Simulation summary

Compound & Theory & Remark & Result \\
\hline
isolated Al adatom at an Bi-alloyed A-type step edge on Al(111) (Bi in alternate edge sites) & r²SCAN+rVV10 & this method missed its lab check on barriers; the adatom is metastable, as it's lower once it enters or rearranges the surface; the added element's arrangement is assumed & hopping activation energy on the upper side of the step, on the terrace 0.054 eV; diffusion barrier for hopping along the lower step edge 0.228 eV; hopping barrier for interlayer transport down the step, measured from the upper-edge site 0.594 eV; Ehrlich–Schwoebel barrier for hopping (step-descent saddle energy minus terrace saddle energy) 0.667 eV; step-edge exchange barrier for downward transport, referenced to the adatom at the upper edge 0.018 eV; step-edge (Ehrlich–Schwoebel) barrier for interlayer exchange, descent saddle minus terrace saddle 0.091 eV \\
a single Ag adatom at a B step (with a triangular microfacet) of Pt(111) & DFT-PBEsol & the same calculation in r2SCAN+rVV10 missed its lab check on barriers & hopping activation energy on the upper side of the step, on the terrace 0.118 eV; diffusion barrier for hopping along the lower step edge 0.345 eV; hopping barrier for interlayer transport down the step, measured from the upper-edge site 0.367 eV; Ehrlich–Schwoebel barrier for hopping (step-descent saddle energy minus terrace saddle energy) 0.230 eV \\